Calculated properties

Within r²SCAN+rVV10, CsGdTe4 (space group P4/nbm, No. 125) is found to have a mean Bader basin volume (Cs) of 40.8 Å³, a mean Bader basin volume (Gd) of 18.6 Å³ and a mean Bader basin volume (Te) of 40.1 Å³. Ca5Au2Bi (space group I4/mcm, No. 140) was studied in r²SCAN, where its bulk modulus equals 37 GPa. Within r²SCAN, MgAu3Zn2 (space group P4/mmm, No. 123) is found to have a resistivity times mean free path along worst axis of 12.5 ×10⁻¹⁶ Ω m². Within r²SCAN, Hf2RuGa2 (space group P4/mbm, No. 127) is found to have a plasma frequency of 2.49 eV, a rms Fermi velocity of 3.36 ×10⁵ m/s, a resistivity times mean free path of 30.5 ×10⁻¹⁶ Ω m², a lowest plasma frequency of 1.74 eV, a highest plasma frequency of 3.53 eV and a resistivity times mean free path along best axis of 17.3 ×10⁻¹⁶ Ω m². Within r²SCAN, ScIrZnGa (space group F-43m, No. 216) is found to have a nearest neighbours (Ir–Zn) of 2.69 Å, a nearest neighbours (Sc–Ga) of 2.69 Å and a nearest neighbours (Sc–Zn) of 2.69 Å. Fr2NaCrCl6 (space group Fm-3m, No. 225) was studied in r²SCAN+SOC, where its magnetic anisotropy constant equals -0.0021 MJ/m³ and its magnetic anisotropy energy equals -0.0036 meV per magnetic atom. Within r²SCAN, NbAsO4 (space group P-1, No. 2) is found to have a nearest neighbours (As–O) of 1.76 Å and a nearest neighbours (Nb–O) of 1.80 Å. MgMnCo2C (space group P4/mmm) was studied in r²SCAN, where its states at the Fermi level per eV per atom of its element (Mn 3d) equals 0.53, its states at the Fermi level per eV per atom of its element (Co 3d) equals 0.50 and its states at the Fermi level per eV per atom of its element (C 2p) equals 0.13. Within r²SCAN, WAl2 (space group P6422, No. 181) is found to have a wavelength (dip in reflectance) of 480 nm and a reflectance (dip in reflectance) of 27 %. Within r²SCAN, Na4Sc3RuO8 (space group R-3m) is found to have a formation energy of -2.65 eV/atom. Y5As4S (space group I4/m) was studied in r²SCAN, where its states at the Fermi level equals 0.19 per eV per atom. TlCd3Cl7 (space group C2/m, No. 12) was studied in r²SCAN+rVV10 shifted to the HSE06 gap, where its onset of direct absorption at 1 per μm equals 4.33 eV, its calculated onset above band gap equals 0.51 eV, its onset of direct absorption at 10 per μm equals 4.91 eV, its direct absorption at 589 nm equals 0.00 per μm and its efficiency of an ideal solar cell 0.5 μm thick by direct absorption equals 0.0 %. Within r²SCAN, Hf4RuRh3 (space group P4/mmm, No. 123) is found to have a formation energy of -0.87 eV/atom. Na3Ce2PrS6 (space group C2/m, No. 12) was studied in HSE06 (remark: 4f levels left out), where its calculated band gap equals 2.84 eV. NdAu2Al2 (space group P4/nmm, No. 129) was studied in r²SCAN, where its states at Fermi level with spin-orbit coupling equals 0.44 per eV per atom. Within r²SCAN, La3YCo8P8 (space group P4/mmm, No. 123) is found to have a net magnetic moment of 0.00 μB/atom.